DFT results

formula	space group	functional	remark	highest phonon wavenumber at q = 0 (without LO–TO splitting) [1/cm]
SnCuY3S7	P6_3	r2SCAN	without LO-TO splitting	388
HfZr2	P6/mmm	SOGGA	without LO-TO splitting	170
PdCa2Se	R-3m	PBEsol	without LO-TO splitting	244
thionyl chloride	P2_1/m	rVV10	without LO-TO splitting	1173
Al2MgHf	P4/mmm	PBEsol	without LO-TO splitting	318
CaMg3O4	Pmmm	PBEsol	without LO-TO splitting	585
InGeSbSe4	R3m	rVV10	without LO-TO splitting	200
Ga5P2As2Sb	Imm2	PET-OMAD-S (machine-learned potential)	without LO-TO splitting	355